Formula & Symmetry & Functional & Remark & ΔE_mix vs. C2/m MgV2O6 and C2/m MgTa2O6 [meV/atom] \\
\hline
MgTaVO6 & Cm & r²SCAN & doubtful: the cell and its end members may not have kept one structure & 11.70 \\